Simulation summary

amorphous Te0.64Sb0.18Si0.18; DFT (r2SCAN) (remark: a learned potential made the glass); zero-frequency dielectric constant: 23.9
a-Ta11.6Nb9.1Zr6.7Y3O69.6; DFT (r2SCAN) (remark: a learned potential made the glass); zero-frequency dielectric constant: 20.2
amorphous Ti50Zr45Hf5 oxide; DFT (r2SCAN) (remark: a learned potential made the glass); zero-frequency dielectric constant: 26.4
a-Si19.8K11.5B5.5P2.8O60.5; DFT (r2SCAN) (remark: a learned potential made the glass); zero-frequency dielectric constant: 5.43
a-GeS (atomic ratio Ge:S = 37:63); DFT (r2SCAN) (remark: a learned potential made the glass); zero-frequency dielectric constant: 8.03
a-Si26.1Al8.7O65.2; DFT (r2SCAN) (remark: a learned potential made the glass); zero-frequency dielectric constant: 4.45
amorphous Si86B14 oxynitride with 19% N; DFT (r2SCAN) (remark: a learned potential made the glass); zero-frequency dielectric constant: 4.35
amorphous silicon dioxide; DFT (r2SCAN) (remark: a learned potential made the glass); zero-frequency dielectric constant: 3.71